- Cd<sub>2</sub>GeSe<sub>4</sub> [I-42m]: rev-vdW-DF2 (remark: doubtful: it includes the strain energy of another functional's geometry) relative total energy (Aem2 phase taken as zero) -41.62 meV/atom